Q: What does DFT (r2SCAN) give for the (100) surface of ordered PdTe0.5Se1.5 (space group P2_1) (18.2 Å thick film) (remark: doubtful: it includes the strain energy of another functional's geometry)?
A: The surface energy σ is 0.45 J m-2.